Calculated properties

Within r²SCAN+rVV10 shifted to the HSE06 gap, Tl9SmTe6 (I4/m) (remark: 4f levels left out) is found to have a calculated energy difference ΔE (absorption onset minus band gap) of 0.68 eV, a direct absorption edge (α = 10 μm⁻¹) of 1.68 eV, an α at 589 nm (direct transitions only) of 44 per μm and a theoretical maximum power conversion efficiency of a 0.5 μm thick solar cell from direct absorption of 13.9 %.
Within DFT-HSE06, Na2FeH2F8 (C2/m) is found to have a calculated VBM–CBM gap of 2.66 eV.